DFT results

When a (100) slab of YCuOSe (P4/nmm) (7.7 Å thick layer) is calculated with mBEEF, the ionization potential (IP) is 3.83 eV.

We ran r2SCAN meta-GGA on a (0001) slab of Fe-Al compound Fe₂Al (P-3m1) (10.2 Å thick layer) and found that its magnetic moment per atom is 1.70 Bohr magnetons per atom.